Crystal & Symmetry & measured & Functional & Remark & Result \\
\hline
HgS & #70 & HgS (cinnabar, P3121): size of the birefringence = 0.347 (at 589 nm, mean value, natural mineral); HgS (vermilion, P3121): refractive index = 2.9 (pigment, visible light); HgS (β, cubic, F-43m): electronic permittivity = 11.3 & r²SCAN+rVV10 shifted to the HSE06 gap & - & n(0) 2.35; electronic contribution to the dielectric constant 5.51; real part of the complex refractive index at 589 nm 2.49; optical birefringence (λ → ∞) 0.275; birefringence at a wavelength of 589 nm 0.538; direct absorption edge (α = 1 μm⁻¹) 1.28 eV \\
Ir$_3$NiBa$_2$O$_{12}$ & #12 & - & r²SCAN+U & - & mean atoms-in-molecules (AIM) charge on Ba 1.70 e; mean atoms-in-molecules (AIM) charge on Ni 1.55 e; mean atoms-in-molecules (AIM) charge on Ir 2.18 e; mean atoms-in-molecules (AIM) charge on O -0.96 e \\
ordered Sr$_{0.5}$Ca$_{0.5}$GaSn & #194 & - & r2SCAN meta-GGA & - & N(E$_F$) 0.093 per eV per atom \\
TiGa$_2$MgO$_6$ & #146 & - & r2SCAN meta-GGA & - & energy separation ΔE to the next valence band 0.00 eV \\
zinc-blende BiGa & #216 & - & r²SCAN+rVV10 & metallic, and in good metals electrons carry most of the heat & bulk-to-shear modulus ratio 1.84; longitudinal sound velocity 3.25 km s⁻¹; transverse wave speed c$_T$ 1.83 km s⁻¹; average sound velocity 2.03 km s⁻¹; Debye temperature θ$_D$ 192 K; minimal lattice thermal conductivity (k$_{min}$) 0.38 W/m-K \\
NiMgLaGe$_2$ & #129 & - & r2SCAN meta-GGA & - & magnitude of the Mg quadrupole coupling constant 3.11 MHz; highest ν$_{NQR}$(Mg) 0.933 MHz; Ni-site V$_{zz}$ -2.06 ×10²¹ V/m²; EFG asymmetry (Ni) 0.00; magnitude of the Ni quadrupole coupling constant 8.06 MHz; highest ν$_{NQR}$(Ni) 4.03 MHz \\
Zn$_2$Ir$_2$Cr & #139 & - & r2SCAN meta-GGA & - & color coordinate L* 82; a* value 0.00; CIELAB b* 2; chroma C* 2 \\
MnPd4Zn & C2/m & - & r2SCAN meta-GGA & - & magnitude of the Zn quadrupole coupling constant 2.84 MHz; highest ν$_{NQR}$(Zn) 0.755 MHz \\
SrSc2Ni3 & P4/mmm & - & r2SCAN meta-GGA & - & color coordinate L* 73; a* value 1; CIELAB b* 7; chroma C* 7 \\
AcLaLi$_2$F$_8$ & #82 & - & r2SCAN meta-GGA & - & ab-plane hole mass 6.8 m₀; hole effective mass along [001] 15 m₀ \\
EuPbF$_7$ & #4 & - & r2SCAN meta-GGA & - & ⟨V$_{Bader}$⟩(Pb) 12.9 Å^3; ⟨V$_{Bader}$⟩(Eu) 14.3 Å^3; ⟨V$_{Bader}$⟩(F) 15.9 Å^3 \\
RbPO$_3$ & #63 & - & r²SCAN + spin-orbit coupling & - & SOC-induced valence-band spin splitting 0.00 meV; k-linear spin-splitting coefficient of the valence band 0.00 eV Å; magnitude of the conduction-band spin splitting 0.00 meV; linear spin-splitting coefficient of the conduction band 0.00 eV Å \\
InAuCa$_4$ & #15 & - & r2SCAN meta-GGA & - & mean atoms-in-molecules (AIM) charge on Ca 1.25 e; mean atoms-in-molecules (AIM) charge on Au -2.22 e; mean atoms-in-molecules (AIM) charge on In -2.78 e \\
IrAgCa$_2$O$_6$ & #1 & - & r2SCAN meta-GGA & - & effective mass of holes at 8° to the b-axis 1.4 m₀; effective mass of holes at 17° to the a-axis 5.2 m₀; hole effective mass at 16° from the normal to the ab plane 7.3 m₀ \\
SnU$_2$Ba$_3$S$_9$ & #164 & - & r²SCAN+rVV10 & - & m$_e$* (∥ ab) 9.5 m₀; effective electron mass in the c direction 9.1 m₀ \\
La2ZnO4 & Pnma & - & r2SCAN meta-GGA & - & CBM effective mass 0.63 m₀ \\
Mg3AsN & R-3c & - & r2SCAN meta-GGA & - & Mg-site V$_{zz}$ -4.49 ×10²¹ V/m²; EFG asymmetry (Mg) 0.06; magnitude of the Mg quadrupole coupling constant 21.6 MHz; highest ν$_{NQR}$(Mg) 6.48 MHz; As-site V$_{zz}$ 0.37 ×10²¹ V/m²; EFG asymmetry (As) 0.00 \\
Bi$_4$B$_4$O$_{14}$ & #2 & - & HSE06 hybrid DFT & - & largest magnitude of the magnetisation integrated over one O-centred atomic sphere 0.56 Bohr magnetons \\
Ga$_2$Fe$_2$LaC & #123 & - & r2SCAN meta-GGA & - & plasma energy ħω_p 2.56 eV; rms band velocity at the Fermi level 3.04 ×10⁵ m/s; ρ$_{0λ}$ product 26.0 ×10⁻¹⁶ Ω m²; minimum plasma frequency 1.95 eV; largest principal value of ω$_p$ 2.82 eV; ρλ along the most favorable axis 22.8 ×10⁻¹⁶ Ω m² \\
NpBa$_2$TlF$_8$ & #119 & - & r2SCAN meta-GGA & - & E_above_hull 28 meV/atom; cohesive energy 5.25 eV/atom; ρ$_{calc}$ 6.35 g/cm³; ΔE$_f$ with SOC -3.745 eV/atom \\
VTi$_2$B$_2$ & #71 & - & r2SCAN meta-GGA & - & interband contribution to ε$_2$ at 0.5 eV 56; interband contribution to ε$_2$ at 0.75 eV 53; interband contribution to ε$_2$ at 1 eV 35; interband contribution to ε$_2$ at 1.25 eV 25; interband contribution to ε$_2$ at 1.5 eV 21; interband contribution to ε$_2$ at 2 eV 20 \\
ordered Sc$_3$AsTe$_{0.5}$S$_{1.5}$ & #12 & - & r2SCAN meta-GGA & - & plasma energy ħω_p 2.98 eV; rms band velocity at the Fermi level 4.12 ×10⁵ m/s; ρ$_{0λ}$ product 24.4 ×10⁻¹⁶ Ω m²; minimum plasma frequency 2.67 eV; largest principal value of ω$_p$ 3.34 eV; ρλ along the most favorable axis 20.2 ×10⁻¹⁶ Ω m² \\
SnNiSe & #29 & - & r2SCAN meta-GGA & - & optical dielectric constant (real part, 633 nm) 9.1; imaginary permittivity ε″ at 633 nm 31 \\
PuNpK$_2$O$_6$ & #225 & - & r2SCAN meta-GGA & - & shortest Np–O bond length 2.07 Å; shortest Pu–O bond length 2.21 Å; shortest K–O bond length 3.03 Å \\